## TaPd5Zn4 (P4/mmm), (110) surface, 8.0 Å film
HSEsol results
electron work function: 4.45 eV

## BaCa2Mg, (110) film, about 12 Å thick (on the ordered crystal's own axes)
HSEsol results
electron work function: 2.68 eV

## Fe2Pt3 (Fdd2), (100) surface, 9.2 Å film
HSE results
electron work function: 5.13 eV

## Mn₃B₂ (P4/mbm, No. 127), (101) surface plane, 5.1 Å thin film
AM05 results
electron work function: 3.98 eV

## Mo₂Si₃C₅ (Imm2, No. 44), (010) surface plane, 22.9 Å thin film
r2SCAN+SOC results
electron work function: 5.17 eV

## MoPt2 (Immm), (001) surface, 12.4 Å film
DFT-LDA results
electron work function: 5.46 eV

## Ru3PtGeSi3 (P4mm), (110) surface, 8.5 Å film
GGA-PBEsol results
electron work function: 4.88 eV

## Zr6CuAs2 (P-62m), (10-10) surface, 12.8 Å film
GGA-PBEsol results
electron work function: 3.72 eV

## Al₅Se₈, (001) slab, slab thickness of about 10 Å
GGA-PBEsol results
electron work function: 5.72 eV

## AlGaPt₂Sr (I-4m2, No. 119), (100) surface plane, 8.4 Å thin film
GGA-PBEsol results
electron work function: 3.66 eV

## Ni₈Co₄Mn (C2/m, No. 12), (100) surface plane, 11.7 Å thin film
GGA-PBEsol results
electron work function: 4.63 eV

## YFe2BSi (I4mm), (100) surface, 7.4 Å film
MGGAC results
electron work function: 3.91 eV

## Ag₃Pd₂Mg₄ (P-3m1, No. 164), (10-10) surface plane, 15.6 Å thin film
HSE results
electron work function: 3.99 eV

## WN₂ (P6₄22, No. 181), (11-20) surface plane, 6.8 Å thin film
r²SCAN results
electron work function: 5.20 eV

## Al₂ZnAu₈ (P-1, No. 2), (001) surface plane, 13.2 Å thin film
SOGGA results
electron work function: 4.87 eV

## cementite-type Cr₃C, (001) surface plane, 4.5 Å thin film
GGA-PBEsol results
electron work function: 4.66 eV

## CuAu₂ (I4/mmm, No. 139), (001) surface plane, 16.5 Å thin film
HSE results
electron work function: 4.86 eV

## Sn₂HfSc₃C₂ (P3m1, No. 156), (11-20) surface plane, 8.3 Å thin film
r2SCAN+SOC results
electron work function: 3.33 eV

## SnZrHf (P4/nmm, No. 129), (100) surface plane, 10.2 Å thin film
r2SCAN+rVV10 results
electron work function: 4.04 eV

## Co₂YBGe (I4mm, No. 107), (100) surface plane, 5.6 Å thin film
r2SCAN+rVV10 results
electron work function: 4.20 eV

## ordered Ca₃Ga₀.₅Al₀.₅, (100) slab, ~13 Å thick ({110} of the parent tetragonal lattice), outermost Al replaced by Zn
r²SCAN results
electron work function: 2.88 eV

## AgCu3Al3 (R3m), (11-20) surface, 4.1 Å film
HSE results
remark: doubtful: the cells may differ in a second way, such as a distortion that only some of them made, so their differences needn't come from the stated change
electron work function: 4.34 eV

## Ni₅Mn (P-62m, No. 189), (10-10) surface plane, 3.7 Å thin film
optB88-vdW results
electron work function: 4.19 eV

## WGeAs (C2/m, No. 12), (110) surface plane, 12.1 Å thin film
HSE results
electron work function: 5.10 eV